Computed values

* Sn5CdO6, 2D form: r2SCAN (remark: doubtful) ionization energy 5.00 eV
* WZr4C4 [I4/m]: PBEsol volume per atom 13.3 A^3/atom
* PbMgS2 [P3m1]: r2SCAN ΔH_f -1.01 eV atom⁻¹
* SnGeSc4Te8 [R3m]: PBEsol ΔH_f -0.81 eV atom⁻¹
* Sn3TiS4Se4 [Pm], +3% uniaxial strain along [010], other dimensions held: r²SCAN+rVV10 mean nearest-neighbor separation 2.578 angstrom, d_min(Ti–first shell) 2.419 angstrom, longest Ti bond length in the first coordination shell 2.671 angstrom
* NbAg3P2Cl2 [Fmm2]: r²SCAN+rVV10 volume per atom 20.8 A^3/atom
* Fe7Co [Fm-3m]: EAM (force field) bulk modulus B_0 117 GPa
* Al6N5As [R3], -1% biaxial strain in the (0001) plane: r2SCAN harmonic mean of the directional hole effective masses 0.875 m_0, E_strained − E_unstrained 3.162 meV per atom, mean in-plane normal stress in the tension-positive convention -4.112 GPa
* In3AlScYTe6 [C2], C2 order with 47% unlike pairs: r2SCAN volume per atom 32.5 A^3/atom
* C6H11NSe5 [P1], at 4 GPa: TPSSh calculated band-gap energy 1.94 eV
* NbSn2S6, 2D form: r2SCAN ΔH_f -0.68 eV atom⁻¹
* Pb2Tl2KCs [P4mm]: TPSS (remark: doubtful: the k-mesh, or the interpolation on it, may be too coarse) average DOS within approximately ±0.2 eV of the Fermi level 0.355 states/eV per atom
* Mn4Pt3 [R3], at 15 GPa: HSE12s (remark: not the ground state; doubtful) volume per atom 14.8 A^3/atom
* RhPt3Pd2 [P4/mmm]: r2SCAN calculated band-gap energy 0.00 eV
* In4Fe3 [C2/m], at 12 GPa: PET-OMat-S (machine-learned potential) volume per atom 16.9 A^3/atom
* Hg2Mg3Se5 [R3m]: SevenNet-0 (machine-learned potential) ΔH_f -0.82 eV atom⁻¹